Simulation summary

Ga3BN4 (space group Cm, no. 8) was studied in DFT-r2SCAN (remark: doubtful: the cell and its end members may not have kept one structure), where its ΔE_mix vs. P63mc GaN and P63mc BN equals 252.7 meV per atom.